DFT results

Pt$_3$La$_3$P$_2$ (Cmcm, no. 63) by r²SCAN+SOC -> density of states within about 0.4 eV of the Fermi level 0.441 states/eV per atom
NbSn$_2$VS$_8$ (P2/m, no. 10), Se$_{S}$ defect (site 2 of 4), 1 out of 16 by HSE06+D3(BJ) -> density of states within about 0.4 eV of the Fermi level 0.038 states/eV per atom, spin polarisation near the Fermi level 52.60 %, net spin moment of the cell 4 μB, largest spin moment on one atom 1.764 μB
NbVO$_4$ (C2/m, no. 12), (110) surface, 7.3-Å-thick slab by r2SCAN meta-GGA -> magnetic moment 0.33 μB per atom
AlV$_3$ (Fm$\bar{3}$m, no. 225), neutral v$_{V}$ defect (next to 8 V), cell size N$_{atoms}$ = 32 by r2SCAN meta-GGA (remark: doubtful: the average over energy may be far from the value at the Fermi level itself, and can even change the other way) -> density of states within about 0.4 eV of the Fermi level 0.953 states/eV per atom
NiV$_2$TiSi$_2$ (R$\bar{3}$m, no. 166), (11$\bar{2}$0) surface, 7.4-Å-thick slab by HSE06 hybrid DFT (remark: doubtful: it includes the strain energy of another functional's geometry) -> surface energy 1.37 J/m²
TiGe, slab cut parallel to the (001) plane, ≈9 Å thick, Ti → Hf substitution at the outermost Ti sites by HSE06 hybrid DFT -> calculated band gap 0.00 eV
ZnNi$_5$Pt$_6$ (Immm, no. 71) by GGA-PBEsol -> lattice constant a 3.822 Å, lattice constant b 7.151 Å, lattice constant c 11.44 Å, density 16.25 g/cm³, mean distance to the nearest neighbour 2.597 Å, shortest distance between two atoms 2.593 Å
Hf2Pt3Pd (P4mm) by HSE06 hybrid DFT -> calculated band gap 0.00 eV
H$_6$SeSBr$_2$ (R3m, no. 160) by r²SCAN+D3(BJ) (remark: doubtful: it relaxed to a cell whose proportions differ from the given one's by over 8%) -> electron effective mass 0.54 electron masses
La3As2S (P-3m1), (10-10) surface, 11.1 Å film by HSE06 hybrid DFT -> density of states within about 0.2 eV of the Fermi level 0.491 states/eV per atom
TiCu$_2$Ag$_2$S$_4$ (I$\bar{4}$2m, no. 121), Sc$_{Ti}$ defect, 1 out of 4 by SevenNet-0 (machine-learned potential) -> substitution energy 0.20 eV
CaSrNaKBr$_6$ (R3, no. 146) by DFT-LDA -> hole mass (harmonic mean over directions) 0.951 m_e, energy of mixing from KNaSr2Br6 and KNaCa2Br6 in the R3 structure 3.223 meV/atom
BiY$_4$As$_2$Se (P2/m, no. 10), neutral Bi$_{i}$ defect, cell size N$_{atoms}$ = 32 by r2SCAN meta-GGA -> density of states within about 0.4 eV of the Fermi level 0.252 states/eV per atom
PdSrBa$_2$ (Immm, no. 71) by PET-MAD-S 1.6 (machine-learned potential) -> shear modulus (Hill average) 8.03 GPa, Young's modulus (Hill average) 20.83 GPa, Poisson's ratio (Hill average) 0.297, longitudinal speed of sound in a polycrystal 2.607 km/s, transverse speed of sound in a polycrystal 1.402 km/s, elastic Debye temperature 128.6 K
Al6PAs5 (P-4m2), neutral As-on-Al antisite (site 2 of 3), 48-atom cell by HSE06 hybrid DFT -> calculated widest gap near the Fermi level 0.510 eV, calculated gap between filled and empty levels 0.227 eV
La2Al2Ge (Cmcm), (100) surface, 4.1 Å film by rMS-RPBEl (remark: doubtful: the cells may differ in a second way, such as a distortion that only some of them made, so their differences needn't come from the stated change) -> work function 2.89 eV
Pb$_3$SSe$_2$ (P2$_1$/m, no. 11), (010) surface, 8.5-Å-thick slab by TASK -> ionization energy 4.70 eV
NiHf$_2$Ge$_2$ (C2/m, no. 12), (001) surface, 8.5-Å-thick slab by HSE06 hybrid DFT -> calculated band gap 0.00 eV
Pb2SiO4 (Pnma) by r2SCAN meta-GGA -> formation energy -2.07 eV per atom; vs experimental value: Pb2SiO4 (phase not stated): formation enthalpy = -1363.1 kJ/mol, or -2.0182 eV/atom (298 K)
Ge$_2$As$_2$Te$_5$ (P$\bar{3}$m1, no. 164), Cd$_{Ge}$ defect, 1 out of 8 by HSE06 hybrid DFT (remark: doubtful: it includes the strain energy of another functional's geometry) -> substitution energy -0.58 eV
La$_2$RbCsO$_4$ (P$\bar{6}$m2, no. 187) by r2SCAN meta-GGA -> lattice constant a 3.751 Å, lattice constant c 13.43 Å
(001) U2RuC2 surface (I4/mmm), 18.5 Å thick film by r2SCAN meta-GGA -> density of states within about 0.2 eV of the Fermi level 0.731 states/eV per atom, spin polarisation near the Fermi level 78.11 %, largest spin moment on one atom 1.130 μB
AlTlAg$_2$S$_4$ (I$\bar{4}$, no. 82) by GGA-PBEsol -> electron effective mass 0.10 electron masses
Al$_4$Ir$_5$Hf (P4/mmm, no. 123), (110) surface, 6.3-Å-thick slab by r2SCAN meta-GGA -> density of states within about 0.2 eV of the Fermi level 0.557 states/eV per atom
Ga$_2$Au$_5$Ca (Immm, no. 71) by GGA-PBEsol -> density of states within about 0.4 eV of the Fermi level 0.377 states/eV per atom
In$_3$Rh$_2$ (P$\bar{3}$m1, no. 164) by HSE06 hybrid DFT (remark: doubtful: it includes the strain energy of another functional's geometry) -> formation energy -0.55 eV per atom
GeSi4 (I41/amd) by HSE06 hybrid DFT -> calculated smallest direct gap 1.065 eV
CaAl2O4 (P21/m), Ga substituting for Ca, 1 in 4 by r2SCAN meta-GGA -> net spin moment of the cell 1 μB, largest spin moment on one atom 0.439 μB
SnGe$_4$Si (I$\bar{4}$m2, no. 119), (100) surface, 6.1 Å thick hydrogen-passivated film by LAK (remark: doubtful: it includes the strain energy of another functional's geometry) -> surface energy relative to the bulk and H2 molecules 0.226 J/m²
Al$_6$Cu$_3$Ni$_2$Co (Cmmm, no. 65), Fe$_{Ni}$ defect, 1 out of 4 by HSE06 hybrid DFT (remark: doubtful) -> net spin moment of the cell 4.268 μB, largest spin moment on one atom 1.965 μB
antiferrodistortive TiSrO$_3$, As$_{O}$ defect (6-fold site), 1 out of 24 by HSE06 hybrid DFT (remark: doubtful: it includes the strain energy of another functional's geometry) -> substitution energy 9.16 eV
GaIn$_2$N$_3$ (R3, no. 146), neutral V$_{In}$ defect (site 1 of 2), cell size N$_{atoms}$ = 24 by r²SCAN+rVV10 -> net spin moment of the cell 3 μB, largest spin moment on one atom 0.527 μB